Computed values

zincblende PbTe [F-43m] was studied in GW (G₀W₀@LDA), where its computed smallest direct gap equals 1.782 eV. When PbTe (rocksalt, Fm-3m) is measured, the smallest direct gap is 0.32 eV (300 K, direct).
Within PBE, NaCuCdTe2 [P-4m2] is found to have a computed smallest direct gap of 0.361 eV.
CsKMgSe2 [P-4m2] (at 3 GPa) was studied in SevenNet-0+D3(BJ) (machine-learned potential), where its volume equals 31.4 Å³/atom.
LaFeAl2O6 [R32] (on the lattice of LaLuAl2O6) was studied in r2SCAN, where its net magnetic moment equals 0.50 μB/atom.
Within LDA, ordered BTa0.5Nb0.5O4 [I-4m2] is found to have a lowest optical phonon at the zone centre (negative if imaginary) of 143.6 cm⁻¹, a mean electronic relative permittivity of 5.502, a long-wavelength refractive index (mean over directions) of 2.346 and a birefringence (extraordinary less ordinary index) of -0.024.
Within PBE, ReSSe [P-3m1] (+3% biaxial strain in the (0001) plane) is found to have a density of states within about 0.2 eV of the Fermi level of 1.121 states/eV per atom.
Within PET-OMat-S (machine-learned potential), zincblende Si0.5Ge0.5 is found to have a volume of 22.0 Å³/atom.
Within r2SCAN, HfWCN [R3m] (at 10 GPa) is found to have a density of states within about 0.2 eV of the Fermi level of 0.286 states/eV per atom and a mean Fermi velocity of 6.807 10⁵ m/s.
Within PBE, Hf2AgIn [P4mm] is found to have a density of states within about 0.2 eV of the Fermi level of 0.638 states/eV per atom and a mean Fermi velocity of 3.683 10⁵ m/s.
Cs2RbTaO8 [I-42m] (+3% biaxial strain in the (001) plane, other dimensions held) was studied in LDA, where its mean electron effective mass equals 1.12 m_e.
RuCo [C2/m] (+0.75% uniaxial strain along [010]) was studied in PBE, where its net magnetic moment equals 0.52 μB/atom.
Within r2SCAN, Si3GeSn2 [Imm2] (-0.8% uniaxial strain along [001]) is found to have a density of states within about 0.2 eV of the Fermi level of 0.037 states/eV per atom.